Computed values

Calculations on Fe$_8$In [No. 12] with HSE06 yield a density of states within about 0.4 eV of the Fermi level of 0.422 states/eV per atom, a spin polarisation near the Fermi level of -51.09 % and a largest spin moment on one atom of 3.023 μB.

Calculations on a neutral aluminum monovacancy in RuCoNi$_2$Al$_4$ [No. 123] (supercell of 32 atoms) with r2SCAN yield a density of states within about 0.4 eV of the Fermi level of 0.305 states/eV per atom, a spin polarisation near the Fermi level of 17.80 %, a net spin moment of the cell of 3.101 μB and a largest spin moment on one atom of 0.950 μB.

With r2SCAN, we obtain for TaNb3Ni16Al4 [P-43m] a density of states within about 0.4 eV of the Fermi level of 0.831 states/eV per atom.

Calculations on MgIn$_2$Ga$_9$ [No. 123] with LDA yield a density of states within about 0.4 eV of the Fermi level of 0.375 states/eV per atom.

With LDA, we obtain for a zinc substitutional on aluminum in AuAl [No. 62] (with 6.25% zinc) a density of states within about 0.4 eV of the Fermi level of 0.238 states/eV per atom.

With r²SCAN+SOC, we obtain for a neutral selenium antisite on the silver site in Y$_4$AgSeS$_2$ [No. 10] (supercell of 32 atoms) a density of states within about 0.4 eV of the Fermi level of 0.467 states/eV per atom.

With LDA, we obtain for a silicon substitutional on aluminum in AuCu3-type uranium trialuminide (1 out of 24) (remark: not the ground state) a density of states within about 0.4 eV of the Fermi level of 1.598 states/eV per atom, a spin polarisation near the Fermi level of 33.59 % and a largest spin moment on one atom of 1.487 μB.

Calculations on YTiPd$_6$ [No. 25] with HSE06 yield a density of states within about 0.4 eV of the Fermi level of 0.322 states/eV per atom.

Calculations on a neutral Cu-on-Al antisite in AgCuAl6 [Fm-3m] (32-atom cell) with MS-PBEl (remark: doubtful) yield a density of states within about 0.4 eV of the Fermi level of 0.357 states/eV per atom.

Calculations on a nitrogen substitutional on oxygen (4-fold site) in La$_2$Nb$_2$O$_5$S$_2$ [No. 139] (with 20% nitrogen) with HSE06 yield a density of states within about 0.4 eV of the Fermi level of 0.167 states/eV per atom.

With PBEsol, we obtain for a neutral Fe-on-Al antisite defect (14-fold site) in tetragonal Al₈Fe₄Nd [I4/mmm] (simulation box of 26 atoms) a density of states within about 0.4 eV of the Fermi level of 1.050 states/eV per atom, a spin polarisation near the Fermi level of 18.19 %, a net spin moment of the cell of 19.8 μB and a largest spin moment on one atom of 2.867 μB.

With HISS, we obtain for Hg substituting for Ga in YPd8Ga4 [C2/m] (1 in 8) a density of states within about 0.4 eV of the Fermi level of 0.301 states/eV per atom.